Computed values

rhombohedral KBrF$_{6}$ [R-3m, rhombohedral] / HSE06 hybrid DFT / formation enthalpy -1.44 eV atom⁻¹